First-principles data

| compound | case | functional | remark | result |
|---|---|---|---|---|
| amorphous oxide of In and Zn in the atomic ratio 1:3 | Zn atom (bonded to 4 O; 3.23 Å from the defect) at an O vacancy holding one H (charge -1; as H on metal; the missing O was bonded to 1 In and 3 Zn; nearest metals Zn at 1.9 Å, Zn at 2.1 Å, Zn at 2.1 Å, In at 2.2 Å and Zn at 3.1 Å) | LAK on r²SCAN geometries | such values missed their lab check; a learned potential made the glass; it may ionize in a larger cell; metals trap two of the electrons, and in HSE06 such forms are almost never as stable as charge +1 | ⁶⁷Zn NMR quadrupolar coupling parameter C_Q -27.1 MHz |
| amorphous oxide of Ga and Zn in the atomic ratio 1:5 | Zn atom (bonded to 4 O; 3.86 Å from the defect) at an O vacancy (charge 0; the missing O was bonded to 1 Ga and 2 Zn; nearest metals Ga at 1.5 Å, Zn at 1.5 Å, Zn at 2.2 Å, Zn at 3.2 Å and Zn at 3.6 Å) | HSE06 on r²SCAN geometries | such values missed their lab check; a learned potential made the glass | ⁶⁷Zn NMR quadrupolar coupling parameter C_Q -21.8 MHz |
| amorphous oxide of Ga and Zn in the atomic ratio 1:2 | Zn atom (bonded to 4 O; 3.77 Å from the defect) at an O vacancy with one H 2.8 Å away (charge -1; as H on metal; the missing O was bonded to 3 Ga; the metals nearest to the vacant site are Ga at 1.5 Å, Ga at 1.6 Å, Ga at 2.5 Å, Zn at 3.3 Å and Zn at 3.7 Å) | HSE06 on r²SCAN geometries | such values missed their lab check; a learned potential made the glass; metals trap two of the electrons, and in HSE06 such forms are almost never as stable as charge +1 | ⁶⁷Zn NMR quadrupolar coupling parameter C_Q -14.6 MHz |
| amorphous mixed oxide of indium, gallium and zinc in the atomic proportions 2:1:3 | Zn atom (bonded to 4 O; 2.93 Å from the defect) at interstitial H (charge +1; as a hydroxyl; nearest metals In at 2.4 Å, Zn at 2.4 Å, Zn at 2.5 Å, Zn at 2.6 Å and Zn at 2.7 Å) | HSE06 on r²SCAN geometries | such values missed their lab check; a learned potential made the glass; the sign means little, as η is near 1 | ⁶⁷Zn NMR quadrupolar coupling parameter C_Q 22.5 MHz |
| amorphous oxide of In and Zn in the atomic ratio 1:2 | Zn atom (bonded to 4 O; 2.64 Å from the defect) at interstitial H (charge +1; as a hydroxyl; nearest metals Zn at 2.4 Å, Zn at 2.5 Å, Zn at 2.5 Å, In at 2.6 Å and Zn at 2.6 Å) | LAK on r²SCAN geometries | such values missed their lab check; a learned potential made the glass | ⁶⁷Zn NMR quadrupolar coupling parameter C_Q 24.9 MHz |
| amorphous In-Zn oxide (In:Zn = 1:5) | Zn atom (bonded to 4 O; 3.57 Å from the defect) (the lower in coupling of 2 such) at an O vacancy (charge 0; the missing O was bonded to 1 In and 3 Zn; nearest metals Zn at 1.7 Å, Zn at 1.7 Å, Zn at 1.7 Å, In at 2.5 Å and In at 3.4 Å) | HSE06 on r²SCAN geometries | such values missed their lab check; a learned potential made the glass | ⁶⁷Zn NMR quadrupolar coupling parameter C_Q 16.2 MHz |
| amorphous mixed oxide of indium, gallium and zinc in the atomic proportions 1:3:6 | Zn atom (bonded to 4 O; 2.32 Å from the defect) at interstitial H (charge +1; as a hydroxyl; nearest metals Ga at 2.2 Å, Zn at 2.3 Å, Zn at 2.3 Å, Zn at 2.7 Å and Zn at 2.8 Å) | r²SCAN | such values missed their lab check; a learned potential made the glass; includes a lasting rearrangement of the glass | ⁶⁷Zn NMR quadrupolar coupling parameter C_Q -13.9 MHz; EFG asymmetry parameter η 0.83 |